initial complex of Ta(CH3)2I3 with Al(CH3)3 on the gas-phase ligand-exchange pathway to Ta(CH3)3I2 + Al(CH3)2I, multiplicity = 1 by ωB97X-D3(BJ) => Al–I distance (bond formed in the reaction) 2.89 Å, Mayer bond order of the new Al–I bond made by the reaction 0.30
saddle point for the gas-phase Ta(CH3)3I2 + Al(CH3)3 → Ta(CH3)4I + Al(CH3)2I ligand-exchange reaction, reaction path with 2S+1 = 1 by ωB97X-D3(BJ) => bond-forming Al···I distance 2.83 Å, Mayer bond order (MBO) of the Al–I bond being formed 0.34